Simulation summary

We ran r2SCAN on Li2CuCr2O8 (P-1) and found that its density is 3.36 g/cm³, its energy above competing phases is 9 meV/atom and its cohesive energy is 4.63 eV/atom. When NaMn3O6H2 (C2/m) is calculated with r2SCAN, the volume is 10 Å³ per atom. When EuAlO2F (P4/mmm) is calculated with r2SCAN, the magnetic moment is 1.4 μB per atom. We ran PBE on Na13Zn4As3 (P3m1) and found that its magnetic moment is 0.0 μB per atom. When CaMnVTe3 (P-6m2) is calculated with r2SCAN+rVV10, the magnetic moment is 0.0 μB per atom. We ran r2SCAN+D4 on Si3H3OBr7·2H2O (P1) (no spin) and found that its density is 2.77 g/cm³. When Fe6As2P (Amm2) is calculated with r2SCAN, the density is 7.54 g/cm³, the energy above competing phases is 65 meV/atom, the cohesive energy is 4.23 eV/atom and the states at Fermi level is 0.39 per eV per atom. We ran r2SCAN+rVV10 on MgBe2N2 (I4/mcm) and found that its formation energy is -0.8 eV per atom.